First-principles data

amorphous In-Zn mixed oxide with a molar In-to-Zn ratio of 2:1, O atom (neighbours Zn at 1.90 Å (which has 5 O), In at 2.09 Å (5 O), In at 2.13 Å (6 O), In at 2.25 Å (6 O)), undefected host, quenched structure no. 6 / HSE06 ΔSCF on r²SCAN geometries (remark: not checked against measurements; a learned potential made the glass) / O 1s XPS binding energy shift vs. the mean over O atoms in the defect-free film -0.17 eV
Mo((CH3)3CN)2Cl2 adsorbed on Mo(110) precovered with 11.4 H per nm², slab cell with a surface area of 1.75 nm² / optB88-vdW//rev-vdW-DF2 (remark: the same calculation in rev-vdW-DF2 missed its lab check on clean surfaces) / adsorption energy, with more negative values meaning stronger binding -4.25 eV
GaAs (F-43m) with Ca on 6.25% of the Ga sites (1.4×10²¹ cm⁻³), periodic array of neutral dopants, at the undoped r2SCAN lattice, no spin-orbit coupling / HSE06 on r²SCAN geometries (remark: not checked against measurements) / free-hole-to-acceptor ratio p/NA 1 / theoretical energy gap of the pure host crystal 1.300 eV
HZO (Pc, No. 7), Y replacing Hf next to Ga replacing Hf (YHf–GaHf), polar orthorhombic phase, Hf and Zr in alternate (001) planes, charge -1, spin 1/2, about C1 symmetry, nucleus: Hf with 7 O at 2.05 to 2.24 Å, 3.64 Å from the atom with the most spin / DFT-HSE06 (remark: a lower, rearranged state exists) / local spin population from Voronoi analysis -0.002 electrons / d-orbital spin population in the atom's PAW sphere -0.002 electrons
Mo36Si54C10 in amorphous form, liquid-quenched, without atomic vibrations / PBEsol + Kubo-Greenwood (remark: the same calculation in r2SCAN missed its lab check on glasses; glasses richer in Si come out far too low; some light atoms bonded to each other; a learned potential made the glass) / resistivity at 0 K 278 μΩ-cm
isolated V adatom on the clean p(2×2) buckled-dimer Si(100) surface / HSE06//r²SCAN+rVV10 (remark: the same calculation in r2SCAN+rVV10 missed its lab check on barriers; the adatom is metastable, as it's lower once it enters or rearranges the surface; it lies within the top layers, so is no ordinary adatom; assumes that the spin changes freely along the path; functionals disagree on its spin) / lowest hopping diffusion barrier 0.528 eV
amorphous form of ZrF4, reaction Zr(PMe3)* + 4 F* → Zr vacancy + ZrF4(PMe3)(g) at a top Zr atom (originally bonded to 6 F), 1.39 nm² slab cell / RPBE//r²SCAN+rVV10 (remark: not checked against measurements; one site of one small amorphous model) / E_des of the etch product 1.25 eV
MoSi2 (I4/mmm), cleavage through a sheet of N on Si sites in the (001) plane, C11b structure, 2.44 N per nm² or 1 per 4 primitive cells of the plane, neutral cell, cut between atomic planes 1.33 Å apart, with Si outermost on both sides, with N in the crystal before cleaving / DFT-r2SCAN / N Bader charge -1.67 e / minimum N-Si distance 1.8 Å / out-of-plane expansion at the sheet 0.06 Å
the product complex of the gas-phase protolysis ReF6 + (CH3)2NNH2 → Re(CH3N(CH3)NH)F5 + HF, doublet / ωB97M-V//ωB97X-D3(BJ) (remark: not checked against measurements; strong spin-orbit coupling is left out) / enthalpy at 298 K with respect to the infinitely separated reactants -138.4 kJ mol⁻¹
diffusion of the O self-interstitial along the (01-12) twin boundary in corundum Al2O3, q = 0 e / DFT-HSE06 (remark: the same calculation in r2SCAN missed its lab check) / Em along [2-1-10] 2.00 eV / Em along [01-1-1] 0.92 eV / lowest-direction migration energy relative to bulk -0.57 eV / migration barrier in the easiest direction minus the bulk's, plus the segregation energy -1.38 eV
single Ti interstitial in silicon-rich amorphous SiN:H with 13% H content, most stable site in each amorphous cell, cell-averaged / r²SCAN+rVV10 on r²SCAN geometries (remark: not checked against measurements; the glass is a bond-switching model) / (2+/+) defect level above the top of the valence band 0.40 eV / (+/0) defect level above the top of the valence band 0.88 eV
vitreous Al2SiO5, reaction Al-O + NH3 → Al-NH2 + H-O of one molecule with one Al-O bond, at a typical 1.8 Å bond making Al–O–Al angles of 123° and 127°, target Al bonded to 4 O, leaving O to 3 Al / r²SCAN+rVV10 (remark: a learned potential made the glass; other bonds change too; the attacked bond doesn't fully break) / change in zero-point energy from the isolated gas molecule and empty glass to the transition state 0.09 eV / zero-point contribution to the energy of reaction (referenced to the isolated molecule and pristine glass) 0.17 eV
interstitial-type O defect near the boundary of non-crystalline HfO2 on non-crystalline SiO2, 1.0 Å into the amorphous HfO2 from interface 2, bonded to 2 Hf + 1 O at charge +2, bonded to 2 Hf + 1 Si at charge -2, Fermi level at the VBM of amorphous HfO2, against O2 molecules / DFT-r2SCAN (remark: one site in one model; the defect moves or rebonds away from this site; not checked against measurements) / formation energy of the defect with charge q = 0 0.39 eV / formation energy of the defect with charge q = -1 1.99 eV
3C-silicon carbide (F-43m, No. 216), Fe replacing Si (FeSi), 3C polytype, charge -1, spin 5/2, about Td symmetry, nucleus: Fe with 4 C at 2.00 to 2.01 Å, part of the defect and with the most spin / r²SCAN on HSE06 geometries / local spin population from Voronoi analysis 3.741 electrons
solid Al2(C11H21N3Si2)2(Me)2 (C11H21N3Si2 has SMILES C[Si](C)(C)N=c1cccc([N-][Si](C)(C)C)[n-]1), molecular crystal, space group P21/c, Z = 4 in the primitive cell / rev-vdW-DF2 / average length of the Al–N bonds 1.915 Å / average length of the Al–C bonds 1.962 Å / closest intermolecular C···H contact 2.78 Å / minimum intermolecular H–H distance 2.21 Å / minimum intermolecular C–C distance 3.36 Å / closest intermolecular Al···C contact 4.23 Å
a free-standing (001) film of 6 cation layers cut from tetragonal (P42/nmc) HfO2, indexed on a 3.6 × 3.6 × 5.2 Å cell, with 1 NH3 taken up on each face per 25 Å² cell / LDA on r²SCAN+rVV10 geometries (remark: not checked against measurements; the film left that phase as it relaxed, and what it became depends on the search) / surface excess energy per unit area relative to the parent crystal and gaseous NH3 at 0 K, averaged over both sides 0.428 J/m² / relative energy (references: bulk monoclinic P21/c and free NH3, 0 K) 227.8 meV per cation
bixbyite indium sesquioxide (Ia-3, No. 206), Sn replacing In next to C replacing O (SnIn–CO), defect charge 0, C1 point symmetry / DFT-r2SCAN / C–Sn bond length at the defect 2.117 Å / total spin moment m_spin 1 μ_B
reaction in which the F⁻ anion, accompanied by the NH4⁺ cation, splits the Si–C bond of Si(OH)F2–CH3 (a cluster model of a low-dielectric-constant organosilicate) in water, 3 additional explicit water molecules, 1 M preassociated etchant, alternative associative pathway, not the lowest path found / ωB97M-V/C-PCM//B3LYP-D4 (remark: this method missed its lab check) / effective activation Gibbs energy at 25 °C (maximum rise above the lowest preceding minimum, reactants included) 149.3 kJ mol⁻¹
Ta2C (P-3m1), dissolved Os, rich limits set by the pure elements or spontaneous vacancies, ignoring other compounds / PBEsol on r²SCAN geometries (remark: not checked against measurements; a lower, disordered structure isn't counted; this route is in doubt) / equilibrium interstitial diffusion activation energy Q in the Ta-rich limit, measured from its lowest-energy site 7.94 eV / equilibrium interstitial diffusion activation energy Q in the C-rich limit, measured from its lowest-energy site 8.94 eV
beta-silicon nitride, C replacing Si next to C replacing Si (CSi–CSi), net spin moment: 0 μB for charge -2, 1 μB for charge -3, metastable defect configuration for charge -2 / DD-r²SCAN (remark: it has rearranged away from the named sites; one charge is never the lowest (negative U)) / total mass-weighted distortion ΔQ (-2/-3) 3.78 amu^½ Å / max. atomic displacement, -2/-3 0.79 Å
anatase TiO2 with 3 P for Ti and 1 Li for Ti in 16 formula units, lowest arrangement found, stress-free, space group P1, the ideal anatase cell's axes a ≤ b / DFT (LDA) (remark: not checked against measurements; includes local shifts around the defects) / average polar displacement of Ti along a 0.022 Å / average polar shift of Ti in the b direction 0.009 Å / mean polar off-centring of titanium along the c axis 0.040 Å / point-charge polarization with formal ionic charges 9.6 μC cm⁻²
amorphous Ga-Zn mixed oxide with a molar Ga-to-Zn ratio of 1:5, H atom (neighbours Zn at 1.69 Å (which has 3 O), Zn at 1.74 Å (3 O); nearest O at 2.42 and 2.66 Å) at an O vacancy holding one H (charge -1; as H on metal; the missing O was bonded to 1 Ga and 3 Zn; nearest metals Ga at 1.6 Å, Zn at 1.7 Å, Zn at 2.1 Å, Zn at 2.2 Å and Zn at 3.0 Å) / HSE06 on r²SCAN geometries (remark: such values missed their lab check, which had only other elements; a learned potential made the glass; it may ionize in a larger cell; metals trap two of the electrons, and in HSE06 such forms are almost never as stable as charge +1) / nuclear quadrupole coupling constant C_Q of ²H 0.053 MHz / EFG tensor asymmetry 0.24
Ga interstitial in a-Y2O3, defect charge +1, energetically preferred site of each cell, arithmetic mean over cells / DFT-r2SCAN (remark: a learned potential made the glass) / q_Bader(Ga) 0.66 e / total magnetization 0.0 μ_B
the aqueous cleavage of the Ge-Ge bond of Ge(OGeH3)2(GeH3)-GeH3 (a cluster model of germanium under its native oxide) by F⁻, 3 further explicit waters, etchant at 1 mol/L, direct path with no adduct / ωB97M-V/SMD//B3LYP-D4 (remark: this method missed its lab check) / ΔE_elec of the reactant complex vs. separated reactants -45.3 kJ mol⁻¹ / electronic energy of the first intermediate relative to the separated reactants (with the bond broken and a new group on the center) 26.3 kJ/mol / E_elec rel. to isolated reactants (2nd intermediate, bond broken, new group on centre) 33.9 kJ mol⁻¹ / ΔE(TS3, H transfer) relative to isolated reactants 56.1 kJ mol⁻¹ / product complex (PC) electronic energy relative to infinitely separated reactants -45.9 kJ mol⁻¹